{"formula": "Mn-for-Mo substitution at the (114)[1-10] symmetric tilt grain boundary in MoSi2 with the C11b structure", "case": "one impurity atom per 0.81 nm²", "xc": "DFT-r2SCAN", "remark": "not checked against measurements; the host has moments that may be an artifact; the fracture surfaces are metastable", "ΔW_sep per solute atom (Rice-Wang), solute at the most stable site of either fracture surface, negative for embrittlement [eV]": -0.90, "ΔW_sep (solute at its lowest-energy fracture-surface site) [J/m²]": -0.18, "surface binding energy of the solute with respect to a substitutional site in bulk MoSi2, most stable site on either fracture surface, negative for binding [eV]": -1.74}
{"formula": "diffusion of the pair of substitutional S and a vacancy on Ru sites along the coincidence interface of RuAl(110) with Ti(0001)", "case": "10:18 coincidence cell, rotation angle 5.3°, Ti strained by -2.2% and -4.2%", "xc": "RPBE", "remark": "the same calculation in r2SCAN missed its lab check; an idealized interface; metastable, as the host can rebuild around the defect; the defect's lowest form includes an antisite, and might come apart", "defect formation energy at the boundary minus that of the same defect in bulk RuAl [eV]": -1.13}
{"formula": "reaction Hf(N(CH3)2)2(NH2)(Cp)* → Hf(N(CH3)2)(NH2)(Cp)* + N(CH3)2* on Hf/N-terminated HfN(100)", "xc": "harmonic transition-state theory on RPBE//rev-vdW-DF2", "log10 of the forward rate constant in s⁻¹ at 200 °C": 8.6, "log10 of the forward rate constant in s⁻¹ at 300 °C": 9.4, "log10 of the forward rate constant in s⁻¹ at 400 °C": 10.1, "log10(k_rev/s⁻¹) at 300 °C, per site at unit coverages": -0.6}
{"formula": "reaction HI* → H* + I* on Ru(0001) precovered with 1.9 chd per nm²", "case": "1.59 nm² cell, chd: 1,3-cyclohexadiene", "xc": "harmonic transition-state theory on r2SCAN+rVV10//rev-vdW-DF2", "remark": "the same calculation in rev-vdW-DF2 missed its lab check on clean surfaces' barriers; any barrier to entering the layer is left out; the saddle is mainly another motion than the bond's breaking", "log10 of the probability of reaction per impinging gas molecule at 300 °C, provided the layer does not block it": 0.0}
{"formula": "monoclinic ZrO2", "sg": "P21/c", "case": "interstitial C, net spin 1 μB at charge +1 and 0 μB at charge 0", "xc": "DFT-r2SCAN", "remark": "one charge is never the lowest (negative U); such values missed their lab check", "relaxation energy in charge state +1, from the equilibrium geometry of charge state 0 [eV]": 1.31, "HR factor, q = +1, starting at the q = 0 geometry": 26, "effective phonon energy ħΩ in charge state +1, along the +1/0 configuration coordinate [meV]": 45, "relaxation energy in charge state 0, from the equilibrium geometry of charge state +1 [eV]": 1.23, "HR factor, q = 0, starting at the q = +1 geometry": 21, "effective phonon energy ħΩ in charge state 0, along the +1/0 configuration coordinate [meV]": 53}
{"formula": "ordered Hf0.5Zr0.5O2", "sg": "No. 7", "case": "silver-on-hafnium substitution, polar orthorhombic phase, Hf and Zr in alternate (001) planes, charge 0, spin 1/2, about C1 symmetry, nucleus: O with 2 Zr at 2.09 to 2.10 Å, 1 O at 2.20 Å, 1 Ag at 2.53 Å and 1 Hf at 2.69 Å, with the most spin", "xc": "r2SCAN on HSE06 geometries", "remark": "in a test radical the isotropic part was over 25% off the all-electron value", "isotropic hyperfine interaction with the oxygen-17 nucleus [MHz]": -72.1, "A_dip(¹⁷O) (A∥ = A_iso + 2A_dip) [MHz]": -85.1}
{"formula": "amorphous In-Ga-Zn-O (In:Ga:Zn = 1:2:1)", "case": "Ga atom (with a share of the trapped electrons; neighbours O at 1.90, 1.92 and 1.93 Å; nearest metal Zn at 2.49 Å; 1.69 Å from the defect) at an O vacancy (charge 0; the missing O was bonded to 2 Ga and 1 Zn; nearest metals Zn at 1.6 Å, Ga at 1.7 Å, Ga at 2.3 Å, Ga at 2.8 Å and Zn at 3.7 Å)", "xc": "LAK on r2SCAN geometries", "remark": "such values missed their lab check; a learned potential made the glass", "⁷¹Ga quadrupolar coupling constant C_Q [MHz]": -24.4, "ηQ": 0.49}
{"formula": "cubic Mo (molybdenum)", "sg": "No. 229", "case": "vacancy-mediated migration of scandium, on the Mo sublattice, in a pair with one Mo vacancy", "xc": "PBEsol on r2SCAN geometries", "remark": "not checked against measurements", "migration barrier in all three dimensions [eV]": 1.30, "energy of the highest solute–vacancy exchange transition state above the lowest-energy solute–vacancy pair [eV]": 0.70, "Eb(solute–vacancy), with Eb > 0 for attraction [eV]": 0.06}
{"formula": "amorphous HfAl2O5 network", "case": "reaction Hf-O + HBr → Hf-Br + H-O of one molecule with one Hf-O bond, at one 2.04 Å bond picked for a low transition state and for a low product, with the attacked Hf bonded to 7 O, and the leaving O to 3 Hf at angles of 99° and 111° to the bond, before the molecule comes", "xc": "r2SCAN+rVV10", "remark": "a learned potential made the glass", "Bader charge on Hf at the site of attack [e]": 2.61, "q_Bader(leaving O) [e]": -1.31}
{"formula": "gas-phase reaction AlCl2F + HF → AlClF2 + HCl", "xc": "ωB97M-V//ωB97X-D3(BJ)", "reaction enthalpy ΔHr (298 K) [kJ/mol]": -24.8, "Gibbs free energy of the products relative to the reactants at 100 °C and 1 bar [kJ/mol]": -25.3, "Gibbs free energy of the products relative to the reactants at 200 °C and 1 bar [kJ/mol]": -25.5, "Gibbs free energy of the products relative to the reactants at 300 °C and 1 bar [kJ/mol]": -25.6, "Gibbs free energy of the products relative to the reactants at 400 °C and 1 bar [kJ/mol]": -25.6}
{"formula": "non-crystalline In-Ga oxide of metal composition In:Ga = 1:1", "case": "O atom (bonded to 1 In and 2 Ga; 3.97 Å from the defect) at an O vacancy holding one H (charge +1; as H on metal; the missing O was bonded to 3 In and 1 Ga; nearest metals In at 2.0 Å, In at 2.1 Å, Ga at 2.4 Å, In at 2.6 Å and In at 3.8 Å)", "xc": "HSE06 on r2SCAN geometries", "remark": "such values missed their lab check; a learned potential made the glass", "nuclear quadrupole coupling constant C_Q of ¹⁷O [MHz]": 4.40}
{"formula": "aqueous cleavage of the Ge-N bond of Ge(OH)3-NHGeH3 (a cluster model of germanium oxynitride) by H2O2 (keeping its O-O bond)", "case": "microsolvated by 3 extra waters, 1 mol/L etchant, associative route", "xc": "ωB97M-V/SMD//B3LYP-D4", "remark": "this method missed its lab check", "ΔG of the reactant complex vs. separated reactants (25 °C) [kJ/mol]": 19.1, "relative Gibbs free energy of TS1 (Ge-O bond forming and 2 H transfers, 25 °C, separated reactants set to zero) [kJ/mol]": 50.4, "Gibbs free energy at 25 °C of adduct intermediate Int1 referenced to the infinitely separated reactants [kJ/mol]": -3.8, "ΔG(isolated reactants → TS2) at 25 °C (Ge-O formation and 3 H transfers in TS2) [kJ/mol]": 49.5, "Gibbs energy ΔG of the 2nd intermediate (addition complex) relative to the infinitely separated reactants at 25 °C [kJ/mol]": 19.0, "ΔG‡ for Ge-O bond cleavage via TS3 measured from the separated reactants at 25 °C [kJ/mol]": 26.7}